r2SCAN meta-GGA gives an In atom (neighbours O at 2.15, 2.17, 2.18, 2.21, 2.23 and 2.24 Å; nearest metal Zn at 3.07 Å; 6.02 Å from the defect) at an O vacancy holding one H (charge 0; as H on metal; the missing O was bonded to 2 In, 1 Ga and 1 Zn; nearest metals Ga at 2.1 Å, In at 2.2 Å, Zn at 2.3 Å, In at 2.3 Å and Zn at 3.3 Å) in amorphous-phase InGaZnO4 (remark: a learned potential made the glass; the structure isn't a minimum in HSE06; it may ionize in a larger cell; this form is never the stable one in HSE06) a spin-up minus spin-down s-electron count in the atomic PAW sphere of 0.003 electrons, an α minus β p-electron population in the atom's PAW sphere of 0.001 electrons and a d contribution to the atomic spin moment inside the PAW sphere of 0.000 electrons.